Computed values

1. Ir in Fm-3m, Cl randomly substituted for Ir, c = 2.9/100 per lattice site, no phonons, direction-averaged: PBEsol + Kubo-Greenwood electrical resistivity in the T → 0 limit 14.7 μΩ cm, ρ_res/c (c = defect concentration) 5.1 μΩ cm per % of sites
2. copper dialuminide in I4/mcm, F atoms dispersed at random in the lattice interstices, 2.9 defects per 100 lattice sites, static lattice, directionally averaged: PBEsol + Kubo-Greenwood (remark: not checked against measurements; over 15% unsure, as the sampled cells differ) electrical resistivity in the T → 0 limit 11.5 μΩ cm, ρ_res/c (c = defect concentration) 4.0 μΩ cm per % of sites
3. OsAl in Pm3̄m, antisite mixing between the sublattices, Bragg–Williams S = 0.75 (1 perfect order, 0 complete disorder), ferromagnetic initial moments, no thermal vibrations, orientationally averaged, spin-up and spin-down channels conducting in parallel: PBEsol + Kubo-Greenwood (remark: not checked against measurements; spin mixing could raise it; spin-orbit coupling, which is left out, would probably raise it; relaxed without spin) electrical resistivity in the T → 0 limit 145 μΩ cm
4. dicobalt silicide in Pnma, randomly distributed Co_Si substitutional defects, defect site fraction 3.1/100 overall, 9% on Si sites, FM initial guess, static ions, mean over x, y and z, σ = σ_↑ + σ_↓: LDA + Kubo-Greenwood on PBEsol geometries (remark: may be somewhat high, as the method gives the perfect crystal a resistivity too; spin mixing could raise it; unreliable and perhaps mostly an artifact, as the method gives even the perfect crystal a sizable resistivity; the host has few or slow carriers, so it may be off severalfold; functionals differ widely on it; any ferromagnetism of this host is weak, and may not be real) electrical resistivity in the T → 0 limit 107 μΩ cm, ρ_res/c (c = defect concentration) 34 μΩ cm per % of sites
5. ruthenium aluminide in Pm3̄m, randomly distributed Zn_Ru substitutional defects, 11.8 defects per 100 lattice sites, i.e. 24% of the Ru sublattice, static lattice, directionally averaged: PBEsol + Kubo-Greenwood electrical resistivity in the T → 0 limit 97.7 μΩ cm, ρ_res/c (c = defect concentration) 8.3 μΩ cm per % of sites
6. Ru2Al3 in I4/mmm, antisite disorder, long-range order parameter 0.00, where 1 is ordered and 0 random, begun with parallel moments, atoms at rest, averaged over directions, two spin channels in parallel: PBEsol + Kubo-Greenwood (remark: not checked against measurements; spin mixing could raise it; the lattice partly rebuilt itself on relaxing; a cell changed shape, which a film might not allow; relaxed without spin) electrical resistivity in the T → 0 limit 212 μΩ cm
7. ruthenium in P6₃/mmc, randomly distributed In_Ru substitutional defects, 3.1 defects per 100 lattice sites, static lattice, directionally averaged: PBEsol + Kubo-Greenwood electrical resistivity in the T → 0 limit 21.6 μΩ cm, ρ_res/c (c = defect concentration) 6.9 μΩ cm per % of sites
8. W in Im-3m, randomly placed Nb atoms on W sites, 25.0 per 100 lattice sites, atoms at rest, averaged over directions: PBEsol + Kubo-Greenwood (remark: spin-orbit coupling, which is left out, would probably raise it) electrical resistivity in the T → 0 limit 5.3 μΩ cm, ρ_res/c (c = defect concentration) 0.21 μΩ cm per % of sites
9. tantalum in Im3̄m, randomly distributed Pd_Ta substitutional defects, 12.0 defects per 100 lattice sites, static lattice, directionally averaged: PBEsol + Kubo-Greenwood electrical resistivity in the T → 0 limit 48.7 μΩ cm, ρ_res/c (c = defect concentration) 4.1 μΩ cm per % of sites
10. nickel monosilicide in Pnma, randomly distributed Ru_Ni substitutional defects, 3.1 defects per 100 lattice sites, i.e. 6% of the Ni sublattice, static lattice, directionally averaged: LDA + Kubo-Greenwood on PBEsol geometries electrical resistivity in the T → 0 limit 30.5 μΩ cm, ρ_res/c (c = defect concentration) 9.8 μΩ cm per % of sites
11. Zr₃Al in Pm3̄m, antisite mixing between the sublattices, degree of long-range order η = 0.00, 1 for perfect order, 0 for a random alloy, no lattice vibrations, isotropic average: LDA + Kubo-Greenwood on PBEsol geometries (remark: not checked against measurements; a cell changed shape, which a film might not allow) electrical resistivity in the T → 0 limit 111 μΩ cm
12. IrAl in Pm-3m, randomly placed Si atoms on Al sites, 6.1 per 100 lattice sites, or 12% of the Al sites, atoms at rest, averaged over directions: r2SCAN + Kubo-Greenwood on PBEsol geometries (remark: the extrapolation to zero broadening is over 20% unsure; unreliable and perhaps mostly an artifact, as the method gives even the perfect crystal a sizable resistivity; a cell changed shape, which a film might not allow) electrical resistivity in the T → 0 limit 4.5 μΩ cm, ρ_res/c (c = defect concentration) 0.73 μΩ cm per % of sites
13. molybdenum in Im3̄m, randomly distributed Ir_Mo substitutional defects, 3.0 defects per 100 lattice sites, static lattice, directionally averaged: r2SCAN + Kubo-Greenwood on PBEsol geometries electrical resistivity in the T → 0 limit 12.4 μΩ cm, ρ_res/c (c = defect concentration) 4.1 μΩ cm per % of sites
14. Nb3Al in Pm-3n, randomly placed Nb vacancies, 6.2 per 100 lattice sites, or 8% of the Nb sites, atoms at rest, averaged over directions: LDA + Kubo-Greenwood on PBEsol geometries electrical resistivity in the T → 0 limit 77.8 μΩ cm, ρ_res/c (c = defect concentration) 12 μΩ cm per % of sites
15. copper in Fm3̄m, randomly distributed Nb_Cu substitutional defects, 5.8 defects per 100 lattice sites, static lattice, directionally averaged: r2SCAN + Kubo-Greenwood on PBEsol geometries electrical resistivity in the T → 0 limit 89.1 μΩ cm, ρ_res/c (c = defect concentration) 15 μΩ cm per % of sites
16. Zr₄Al₃ in P6/mmm, antisite mixing between the sublattices, degree of long-range order η = 0.75, 1 for perfect order, 0 for a random alloy, no lattice vibrations, isotropic average: PBEsol + Kubo-Greenwood (remark: not checked against measurements) electrical resistivity in the T → 0 limit 150 μΩ cm
17. NiAl in Pm-3m, randomly placed Zn atoms on Al sites, 6.1 per 100 lattice sites, or 12% of the Al sites, atoms at rest, averaged over directions: LDA + Kubo-Greenwood on PBEsol geometries electrical resistivity in the T → 0 limit 2.5 μΩ cm, ρ_res/c (c = defect concentration) 0.41 μΩ cm per % of sites
18. CoSi2 in Fm-3m, randomly placed Cl atoms on Co sites, 5.8 per 100 lattice sites, or 17% of the Co sites, atoms at rest, averaged over directions: LDA + Kubo-Greenwood on PBEsol geometries (remark: many defects may have changed form on relaxing; not fully relaxed) electrical resistivity in the T → 0 limit 199 μΩ cm, ρ_res/c (c = defect concentration) 34 μΩ cm per % of sites
19. CoAl in Pm-3m, randomly placed interstitial C atoms, 2.8 per 100 lattice sites, begun with parallel moments, atoms at rest, averaged over directions, two spin channels in parallel: LDA + Kubo-Greenwood on PBEsol geometries (remark: not checked against measurements; spin mixing could raise it) electrical resistivity in the T → 0 limit 99.2 μΩ cm, ρ_res/c (c = defect concentration) 35 μΩ cm per % of sites
20. titanium disilicide in Fddd, randomly distributed Cr_Ti substitutional defects, defect site fraction 11.9/100 overall, 36% on Ti sites, FM initial guess, static ions, mean over x, y and z, σ = σ_↑ + σ_↓: PBEsol + Kubo-Greenwood (remark: spin mixing could raise it) electrical resistivity in the T → 0 limit 151 μΩ cm, ρ_res/c (c = defect concentration) 13 μΩ cm per % of sites
21. Ni₃Al with an amorphous structure, MQ model, ferromagnetic initialisation, without lattice vibrations, both spin channels conducting in parallel: LDA + Kubo-Greenwood on PBEsol geometries (remark: the same calculation in PBEsol missed its lab check on glasses; spin mixing could raise it; a learned potential made the glass) residual (temperature-independent) part of the resistivity 79.5 μΩ cm
22. titanium monosilicide in Pnma, O atoms dispersed at random in the lattice interstices, 12.0 defects per 100 lattice sites, static lattice, directionally averaged: PBEsol + Kubo-Greenwood (remark: not checked against measurements; may be somewhat high, as the method gives the perfect crystal a resistivity too; the host has few or slow carriers, so it may be off severalfold; a cell changed shape, which a film might not allow) electrical resistivity in the T → 0 limit 209 μΩ cm, ρ_res/c (c = defect concentration) 17 μΩ cm per % of sites
23. cobalt in P6₃/mmc, O atoms dispersed at random in the lattice interstices, c = 3.1/100 per lattice site, FM starting guess, static ions, averaged over current directions, 1/ρ = 1/ρ_↑ + 1/ρ_↓: r2SCAN + Kubo-Greenwood on PBEsol geometries (remark: not checked against measurements; spin mixing could raise it; functionals differ widely on it; this functional tends to overestimate metals' moments) electrical resistivity in the T → 0 limit 28.7 μΩ cm, ρ_res/c (c = defect concentration) 9.2 μΩ cm per % of sites
24. Al3Sc in Pm-3m, randomly placed Cl atoms on Al sites, 5.8 per 100 lattice sites, or 8% of the Al sites, atoms at rest, averaged over directions: r2SCAN + Kubo-Greenwood on PBEsol geometries (remark: many defects may have changed form on relaxing) electrical resistivity in the T → 0 limit 103 μΩ cm, ρ_res/c (c = defect concentration) 18 μΩ cm per % of sites
25. rhodium aluminide in Pm3̄m, randomly distributed W_Rh substitutional defects, 2.8 defects per 100 lattice sites, i.e. 6% of the Rh sublattice, static lattice, directionally averaged: LDA + Kubo-Greenwood on PBEsol geometries (remark: the extrapolation to zero broadening is over 20% unsure) electrical resistivity in the T → 0 limit 67.3 μΩ cm, ρ_res/c (c = defect concentration) 24 μΩ cm per % of sites